Calculated properties

Ga2S3 (No. 44) (at 600 K) was studied in r2SCAN, where its size of cubic forces relative to harmonic forces in per cent for classical thermal motion equals 25, its % of heat-carrying phonon scattering from 4ph processes equals 19 and its coherence contribution to lattice thermal conductivity in percent equals 2.